DFT results

formula	space group	system	method	result
Co1 Fe2	#164	(0001) plane strained biaxially by +3%	DFT (PBEsol)	near-Fermi-level density of states (DOS, window half-width ≈ 0.2 eV) 0.453 states/eV per atom; degree of spin polarisation around E$_{F}$ -19.79 %; maximum atom-resolved spin moment 2.726 μB; ΔE vs. the undeformed cell 27.33 meV atom⁻¹; average in-plane stress (tensile positive) 12.54 GPa
Hg4 S2 Se1 Te1	#8	lattice fixed to that of Pb$_{4}$S$_{2}$SeTe	MS0	near-Fermi-level density of states (DOS, window half-width ≈ 0.2 eV) 0.124 states/eV per atom
Mo2 Nb1	#67	-	HSE06 hybrid DFT	near-Fermi-level density of states (DOS, window half-width ≈ 0.2 eV) 0.478 states/eV per atom
CoRh2Zn	P4/mmm	-	r2SCAN meta-GGA	near-Fermi-level density of states (DOS, window half-width ≈ 0.2 eV) 0.469 states/eV per atom; mean carrier speed at the Fermi energy 4.693 10⁵ m/s; degree of spin polarisation around E$_{F}$ -53.26 %; Hill-averaged shear modulus G$_{H}$ 90.55 GPa; polycrystalline Young's modulus (Hill) 237.4 GPa; maximum atom-resolved spin moment 2.397 μB
Al3 Ni1 Rh1 Ru1	#99	-	r2SCAN meta-GGA	near-Fermi-level density of states (DOS, window half-width ≈ 0.2 eV) 0.259 states/eV per atom; isotropically averaged Drude plasma energy 4.405 eV; bare in-plane plasma frequency ω$_{p}$,ab 4.663 eV; c-axis unscreened plasma energy 3.838 eV; ρ$_{0λ}$ averaged over transport directions 16.78 10⁻¹⁶ Ω m²; ρ$_{0λ}$ within the basal plane 13.99 10⁻¹⁶ Ω m²
Al1 In3 N3 P1	#156	-	DFT (PBEsol)	near-Fermi-level density of states (DOS, window half-width ≈ 0.2 eV) 0.114 states/eV per atom
La1 Si4 Ti2	#139	-	SOGGA	near-Fermi-level density of states (DOS, window half-width ≈ 0.2 eV) 0.445 states/eV per atom
Ag3 Sb1 Te4	#121	-	AM05	near-Fermi-level density of states (DOS, window half-width ≈ 0.2 eV) 0.344 states/eV per atom
Ba1 La2 Ni1	#160	-	LAK	near-Fermi-level density of states (DOS, window half-width ≈ 0.2 eV) 1.160 states/eV per atom; mean carrier speed at the Fermi energy 2.009 10⁵ m/s
Ag1 Br1 Cl1	#11	+2% [010] uniaxial strain, lateral dimensions fixed	r2SCAN+D4	near-Fermi-level density of states (DOS, window half-width ≈ 0.2 eV) 0.757 states/eV per atom
Ga2PSb	C2/m	-	HSE12s	near-Fermi-level density of states (DOS, window half-width ≈ 0.2 eV) 0.370 states/eV per atom; mean carrier speed at the Fermi energy 9.927 10⁵ m/s
C1 Mo2 N1 Zr2	#10	-	HSE06 hybrid DFT	near-Fermi-level density of states (DOS, window half-width ≈ 0.2 eV) 0.343 states/eV per atom